Calculated properties

HSE06 + SOC gives orthorhombic MgHg<sub>2</sub>S<sub>3</sub> in Imm2 an a-axis electrical conductivity per relaxation time σ/τ of the undoped material at 900 K of 0.00056 ×10¹⁸ per Ω m s, an intrinsic b-axis conductivity normalised by the relaxation time τ at 900 K of 0.00039 ×10¹⁸ per Ω m s and an undoped electrical conductivity over relaxation time along the c axis at 900 K of 0.00042 ×10¹⁸ per Ω m s.
r²SCAN+rVV10 gives W3MoSe4S4 in P-6m2 (at 600 K) a median heat-carrier speed in the most thermally conductive direction of 2.4 km/s and a τ<sub>median</sub> of heat carriers along the axis of largest κ of 27 ps.
r²SCAN+rVV10 gives monoclinic Zn<sub>2</sub>Sn<sub>2</sub>SbP<sub>3</sub> in C2 (T/K = 300) a κ<sub>lat</sub> (a axis) of 18 W/(m·K), a lattice thermal conductivity along the b axis of 18 W/(m·K) and a lattice thermal conductivity κ<sub>l</sub> in the c direction of 20 W/(m·K).
DFT-r2SCAN predicts that wurtzite-stannite Cu<sub>2</sub>MnSiS<sub>4</sub> has a net spin moment of 0.0 Bohr magnetons per atom.
DFT-r2SCAN predicts that tetragonal NaAgO in I4/mmm has a F<sub>vib</sub>(50 K) of 44 meV atom⁻¹, a F<sub>vib</sub>(100 K) of 40 meV atom⁻¹, a F<sub>vib</sub>(200 K) of 23 meV atom⁻¹, a F<sub>vib</sub>(298 K) of -3 meV atom⁻¹, a F<sub>vib</sub>(600 K) of -123 meV atom⁻¹ and a F<sub>vib</sub>(1000 K) of -340 meV atom⁻¹.
r²SCAN+U predicts that orthorhombic V<sub>2</sub>O<sub>3</sub>F in Imma (T/K = 300) has a 50% thermal conductivity accumulation frequency of 106 cm^-1 and a 90% thermal conductivity accumulation frequency of 300 cm^-1.
DFT-r2SCAN predicts that monoclinic LaBiO<sub>2</sub>Se in P2<sub>1</sub>/m has a mean on-site interatomic force constant (IFC) for La of 175 N/m, a mean on-site interatomic force constant (IFC) for Bi of 148 N/m, a mean on-site interatomic force constant (IFC) for O of 126 N/m and a mean on-site interatomic force constant (IFC) for Se of 61 N/m.
DFT-r2SCAN predicts that rhombohedral Ta<sub>2</sub>Ru<sub>3</sub>Sn<sub>2</sub> in R3m (T/K = 600) has an a-axis lattice thermal conductivity of a single 100 nm grain of 3.8 W/(m·K), a b-axis lattice thermal conductivity of a single 100 nm grain of 3.8 W/(m·K) and a κ<sub>L</sub> along c in a single 100 nm grain of 3.7 W/(m·K).